[PET-OMAD-S (machine-learned potential)] TaMo2TiSi4 (Pmm2, #25), uniaxially strained by -3% along [010]: energy difference ΔE with respect to the unstrained lattice = 7.216 meV per atom, longitudinal stress in uniaxial tension (+) or compression (−) = -4.752 GPa
[PET-OMat-S (machine-learned potential)] Ba3SrTa2O9 (P-3m1), +1% biaxial strain in the (0001) plane: energy difference ΔE with respect to the unstrained lattice = 1.876 meV per atom, ⟨σ∥⟩ (tension positive) = 1.823 GPa
[DFT (PBEsol)] ZnAlPS (R3m), +2% biaxial strain in the (10-10) plane: energy difference ΔE with respect to the unstrained lattice = 6.919 meV per atom, ⟨σ∥⟩ (tension positive) = 2.954 GPa
[MEAM (force field)] L12 Pd3Ti, uniaxially strained by +3% along [111]: energy difference ΔE with respect to the unstrained lattice = 7.859 meV per atom, longitudinal stress in uniaxial tension (+) or compression (−) = 5.579 GPa
[vdW-DF-cx] Li3N (Pm-3m, #221), uniaxially strained by -2% along [001]: energy difference ΔE with respect to the unstrained lattice = 2.123 meV per atom, longitudinal stress in uniaxial tension (+) or compression (−) = -2.283 GPa
[Tersoff (force field)] wurtzite BeO (P63mc), +2.25% shear strain between [1-100] and [11-20]: energy difference ΔE with respect to the unstrained lattice = 2.137 meV per atom, tangential stress = 4.109 GPa
[PET-OMAD-S (machine-learned potential)] delafossite AgAlO2 (R-3m), +0.8% biaxial strain in the (10-10) plane: energy difference ΔE with respect to the unstrained lattice = 1.801 meV per atom, ⟨σ∥⟩ (tension positive) = 3.211 GPa
[vdW-DF2] GaIn2P3 (P3m1, #156), -2.25% (0001) biaxial strain, out-of-plane dimension fixed: energy difference ΔE with respect to the unstrained lattice = 11.23 meV per atom, ⟨σ∥⟩ (tension positive) = -3.116 GPa